Calculated properties

clean Cu(110), ordered monolayer of the phosphonic acid C6H7O3P (R-PO(OH)2 → RPO3H* + ½ H2, R = phenyl), surface density 3.19 molecules per nm², 2 in each cell; BEEF-vdW on rev-vdW-DF2 geometries (remark: not checked against measurements; a thicker slab binds a little more weakly); monolayer formation energy per molecule from the uncoated substrate and the vapor (negative values favorable): -1.65 eV
hydroxylated α-Al2O3(0001), with 15.3 bridging OH per nm², ordered monolayer of the silanetriol C11H27NO3Si (O-H* + R-Si(OH)3 → O-Si(OH)2R* + H2O, R = 11-aminoundecyl); BEEF-vdW on rev-vdW-DF2 geometries (remark: this kind of calculation missed its lab check; the silanes aren't cross-linked); packing density with the lower energy per molecule (3.41 vs. 5.11): 3.41 molecules/nm²
dissociation of adsorbed Ru(dmbd)(CO)<sub>3</sub> into adsorbed Ru(CO)<sub>3</sub> and adsorbed dmbd on Ru(10-15) carrying 5.9 preadsorbed NH per nm², 1.69 nm² cell, dmbd: 2,3-dimethylbutadiene; r²SCAN+rVV10//rev-vdW-DF2 (remark: the same calculation in rev-vdW-DF2 missed its lab check on clean surfaces' barriers; the layer rearranges into a higher form than its reference, and a lower one may exist; the search may have missed a lower arrangement of the layer); apparent activation energy relative to the gas-phase reactant: -2.73 eV
amorphous ternary oxide containing indium and gallium in a mole ratio of 1 to 5, Ga atom (bonded to 4 O; 3.84 Å from the defect) at an O vacancy (charge 0; the missing O was bonded to 3 Ga; nearest metals Ga at 1.5 Å, Ga at 1.5 Å, Ga at 3.4 Å, Ga at 3.7 Å and Ga at 3.7 Å); HSE06 on r²SCAN geometries (remark: such values missed their lab check; a learned potential made the glass; includes a lasting rearrangement of the glass); ⁷¹Ga QCC (C_Q): 21.6 MHz
zinc-blende aluminium phosphide in #216, ruthenium dopant on an aluminum site (RuAl), q = +1, n<sub>def</sub> = 1 × 10²⁰ cm⁻³, no scattering by free carriers; PBEsol (partly with r²SCAN force constants) + T-matrix and Boltzmann transport (remark: the same calculation in r2SCAN missed its lab check on dopants that give free carriers; the defect's scattering is probably a little low); ⟨τ<sub>ph</sub>-def⁻¹⟩ at 1 THz: 0.34 ns⁻¹; ⟨τ<sub>ph</sub>-def⁻¹⟩ at 1.5 THz: 2.2 ns⁻¹; ⟨τ<sub>ph</sub>-def⁻¹⟩ at 2 THz: 12 ns⁻¹; ⟨τ<sub>ph</sub>-def⁻¹⟩ at 3 THz: 130 ns⁻¹; ⟨τ<sub>ph</sub>-def⁻¹⟩ at 4 THz: 66 ns⁻¹; ⟨τ<sub>ph</sub>-def⁻¹⟩ at 6 THz: 61 ns⁻¹
cubic Ir (iridium) in #225, osmium diffusion via vacancies, substitutional on the Ir site, paired with V_Ir; optB86b-vdW on r²SCAN geometries (remark: not checked against measurements); migration energy for three-dimensional diffusion: 3.12 eV; maximum saddle-point energy of the dopant-moving jumps, with the lowest dopant–vacancy pair as zero: 3.12 eV; binding energy of the solute–vacancy pair (positive values mean binding): -0.01 eV
In-Ga-Zn oxide (amorphous, 10:1:1 metal atomic ratio), O atom (bonded to 3 In and 1 Zn; 3.02 Å from the defect) at an O vacancy with one H 3.3 Å away (charge -1; as H on metal; the missing O was bonded to 2 Ga and 1 Zn; the metals nearest to the vacant site are Ga at 1.6 Å, In at 2.0 Å, Ga at 2.2 Å, Zn at 3.3 Å and In at 3.7 Å); r²SCAN (remark: not checked against measurements; a learned potential made the glass; it may ionize in a larger cell; metals trap two of the electrons, and in HSE06 such forms are almost never as stable as charge +1; includes a lasting rearrangement of the glass; without the cell's charged background, about 0.2 eV higher per unit of positive charge; with the core hole its sign may differ); initial-state ΔBE(O 1s) vs. the O mean in the defect-free film: 0.34 eV; defect-induced initial-state shift in the O 1s binding energy of the same atom: -0.05 eV
reaction Ni(CO)* → Ni* + CO* on Ni-terminated δ-Ni2Si(100) (axes b < a < c) precovered with 15.3 Si per nm², lateral cell area: 1.05 nm²; harmonic transition-state theory on RPBE//rev-vdW-DF2 (remark: the surface itself rearranges; the barrier may be far too high, as the path may not begin at the reactant's lowest pose); base-10 logarithm of the per-site reverse rate constant in s⁻¹ at 300 °C and unit coverages: 13.1
bixbyite yttria, aluminum dopant on an yttrium site adjacent to a native oxygen interstitial (Al<sub>Y</sub>–O<sub>i</sub>), lowest formation energy configuration for each q; r²SCAN (remark: not checked against measurements); relaxation volume ΔV<sub>rel</sub> of the 0 charge state: -7.3 Å3; biaxial strain coefficient of the defect formation energy ((001) plane, tensile positive), lowest value over all orientations, charge state 0: 39 meV/%; maximum dE_f/dε over defect orientations for biaxial tensile strain in the (001) plane, charge state 0: 84 meV/%; rate of change of the formation energy with uniaxial-stress tensile strain along [110], q = 0, lowest value over orientations: -5 meV/%; rate of change of the formation energy with uniaxial-stress tensile strain along [110], q = 0, highest value over orientations: 53 meV/%
RhH(CO)<sub>4</sub> + In(CH<sub>3</sub>)<sub>3</sub> → Rh(CH<sub>3</sub>)(CO)<sub>4</sub> + InH(CH<sub>3</sub>)<sub>2</sub> (gas-phase ligand exchange); ωB97X-D3(BJ); length of the reacting Rh–H bond in the first reactant: 1.58 Å; Rh-H Mayer BO (reacting bond, reactant 1): 0.78; Hirshfeld charge of Rh in the first reactant: 0.16 e; r(In-C) for the reacting bond of reactant 2: 2.15 Å; Mayer bond index for the In-C bond that reacts in the second reactant: 1.03; Hirshfeld charge of the indium atom in the second reactant: 0.60 e
zinc-blende GaAs in F-43m, C on As's site next to interstitial Li, charge 0, C3v symmetry, local vibrational mode: the 3rd highest of 4, 2-fold degenerate; r²SCAN; fractional contribution of the defect's lithium atom to the kinetic energy of the mode: 0.90
polar orthorhombic (Pca21) HfO<sub>2</sub> with N on 3.12% of the anion sites and H on 3.12% of the anion sites, unstressed Hf<sub>32</sub>O<sub>60</sub>N<sub>2</sub>H<sub>2</sub> supercell, single-domain, long axis labelled 1, positive 3 along the polarization relative to the fluorite parent phase; r²SCAN+rVV10 (remark: not checked against measurements); elastic modulus C44: 93 GPa; elastic modulus C55: 96 GPa; elastic modulus C66: 134 GPa
wurtzite AlN in P63mc, Ca on Al's site next to Zn on Al's site, charge -1, spin 1/2, about Cs symmetry, nucleus: N with 4 Al at 1.86 to 1.91 Å, 2.79 Å from the atom with the most spin, mean of 2 alike; PBEsol on HSE06 geometries; ¹⁴N Fermi contact hyperfine constant: 1.79 MHz; ¹⁴N dipolar HFCC A<sub>dip</sub> (A∥ = A<sub>iso</sub> + 2A_dip): 2.39 MHz; spin-up minus spin-down electron count in the atom's Voronoi cell: 0.043 electrons
cubic BP (boron phosphide) in #216, tensile loading in the [111] direction, uniaxial stress state; r²SCAN (remark: not checked against measurements); engineering strain corresponding to the ideal tensile strength: 15 %
asymmetric 35.4° grain boundary (1 -4 1)/(-11 -4 5) (Σ27) in fcc Al; r²SCAN; areal excess volume: 0.44 Å
Si_i near the SiO<sub>2</sub>/Si<sub>3</sub>N<sub>4</sub> interface, 2.4 Å into the amorphous Si3N4 from interface 1, bonded to 2 N + 1 O + 1 Si at charge +2, bonded to 2 N + 1 Si at charge -2, Fermi level at the VBM of amorphous Si3N4, against Si; HSE (remark: one site in one model; includes a wider rearrangement of the stack; not checked against measurements); defect formation energy E<sub>f</sub> for q = +1: 0.21 eV